Simulation summary

[PBE+D3] α-SnO (P4/nmm): lowest optical-branch frequency at the BZ center (negative for an imaginary mode) = 106.6 1/cm
[DFT (PBE)] Ag2NiSn (Fm-3m): lowest optical-branch frequency at the BZ center (negative for an imaginary mode) = 91.51 1/cm
[revPBE] tetragonal TiTaN2 (P4/mmm), +1.6% equibiaxial strain in (001): lowest optical-branch frequency at the BZ center (negative for an imaginary mode) = 142.1 1/cm
[DFT (PBE)] trigonal ordered CdS0.75Se0.25 (P3m1): lowest optical-branch frequency at the BZ center (negative for an imaginary mode) = 30.79 1/cm
[DFT (r2SCAN)] cubic Ga3Y (Pm-3m): lowest optical-branch frequency at the BZ center (negative for an imaginary mode) = 81.14 1/cm
[DFT (PBEsol)] B1 ZrN, +1.5% equibiaxial strain in (110): lowest optical-branch frequency at the BZ center (negative for an imaginary mode) = 458.2 1/cm
[DFT (PBE)] tetragonal NbHf3O8 (I-42m): lowest optical-branch frequency at the BZ center (negative for an imaginary mode) = -58.32 1/cm
[r²SCAN+rVV10] MgPbO3 (R3c): lowest optical-branch frequency at the BZ center (negative for an imaginary mode) = 134.1 1/cm
[rev-vdW-DF2] rhombohedral Bi2S3 (R-3m), +1.5% biaxial strain parallel to (0001), zero out-of-plane strain: lowest optical-branch frequency at the BZ center (negative for an imaginary mode) = 40.30 1/cm
[DFT (PBEsol)] fluorite-type CoSi2, +2.4% axial strain along [111] at fixed cross-section: lowest optical-branch frequency at the BZ center (negative for an imaginary mode) = 317.0 1/cm
[PET-OMAD-S (machine-learned potential)] rhombohedral ordered Mg0.5Cd0.5Se (R3m): lowest optical-branch frequency at the BZ center (negative for an imaginary mode) = 37.98 1/cm
[PET-OMat-S (machine-learned potential)] tetragonal ScMn2CrN (P4/mmm): lowest optical-branch frequency at the BZ center (negative for an imaginary mode) = 132.3 1/cm
[GFN1-xTB (tight binding)] monoclinic ordered Ge0.125Si0.875 (Pm), uniaxial strain ∥ [001]: +1.2%: lowest optical-branch frequency at the BZ center (negative for an imaginary mode) = 74.92 1/cm
[DFT (PBEsol)] tetragonal ZrAlCN (P4/mmm), -1.5% equibiaxial strain in (001): lowest optical-branch frequency at the BZ center (negative for an imaginary mode) = -63.61 1/cm
[PET-OMat-S (machine-learned potential)] TlInAsBr (Fmmm): lowest optical-branch frequency at the BZ center (negative for an imaginary mode) = 13.19 1/cm
[SevenNet-0 (machine-learned potential)] half-Heusler BiPtLu: lowest optical-branch frequency at the BZ center (negative for an imaginary mode) = 101.0 1/cm
[DFT (PBE)] CaSnZr2O6 (P4/mmm): lowest optical-branch frequency at the BZ center (negative for an imaginary mode) = -172.7 1/cm
[DFT (LDA)] Ca6BiSbN2 (Fm-3m): lowest optical-branch frequency at the BZ center (negative for an imaginary mode) = 80.36 1/cm
[MACE-MPA-0 (machine-learned potential)] hexagonal MoZrN2 (P-6m2) (remark: doubtful: it relaxed to a cell whose proportions differ from the given one's by over 8%): lowest optical-branch frequency at the BZ center (negative for an imaginary mode) = -87.67 1/cm
[PET-MAD-S 1.6 (machine-learned potential)] monoclinic NbTa5C3 (Cm): lowest optical-branch frequency at the BZ center (negative for an imaginary mode) = 107.6 1/cm
[DFT (r2SCAN)] tetragonal Al2NiRh (P4/mmm): lowest optical-branch frequency at the BZ center (negative for an imaginary mode) = 161.3 1/cm
[PET-MAD-S 1.6+D3(BJ) (machine-learned potential)] tetragonal ordered MgS0.5Se0.5 (P-4m2): lowest optical-branch frequency at the BZ center (negative for an imaginary mode) = 107.4 1/cm
[MACE-MPA-0+D3(BJ) (machine-learned potential)] rhombohedral ScSbSe2Te (R3m): lowest optical-branch frequency at the BZ center (negative for an imaginary mode) = 62.03 1/cm
[PW91] tetragonal ZrGeO4 (P-4m2): lowest optical-branch frequency at the BZ center (negative for an imaginary mode) = -47.05 1/cm
[DFT (PBE)] tetragonal Ta2O5 (I4/mmm): lowest optical-branch frequency at the BZ center (negative for an imaginary mode) = -175.9 1/cm, average ε∞ = 4.108; vs observed: Ta2O5 (phase not stated): electronic permittivity = 4.8
[MACE-MPA-0 (machine-learned potential)] monoclinic ZrCaO3 (Cm): lowest optical-branch frequency at the BZ center (negative for an imaginary mode) = -49.40 1/cm
[DFT (LDA)] tetragonal CdSnSeTe (P4/mmm): lowest optical-branch frequency at the BZ center (negative for an imaginary mode) = -37.27 1/cm
[TPSS] monoclinic ordered Sn0.5Si0.5O2 (Pc): lowest optical-branch frequency at the BZ center (negative for an imaginary mode) = 49.44 1/cm
[DFT (PBEsol)] Al3P2As (Imm2): lowest optical-branch frequency at the BZ center (negative for an imaginary mode) = 105.8 1/cm, average ε∞ = 8.733, polarization-averaged long-wavelength refractive index = 2.955
[DFT (PBEsol)] SiGe (Pmma), +2% biaxial strain in the (010) plane: lowest optical-branch frequency at the BZ center (negative for an imaginary mode) = 98.77 1/cm
[DFT (PBE)] tetragonal AgPdMg2 (P4/mmm), +1.2% equibiaxial strain in (110): lowest optical-branch frequency at the BZ center (negative for an imaginary mode) = 88.01 1/cm
[PET-OMat-S (machine-learned potential)] orthorhombic PbZnCd3SeTe4 (C222): lowest optical-branch frequency at the BZ center (negative for an imaginary mode) = 18.29 1/cm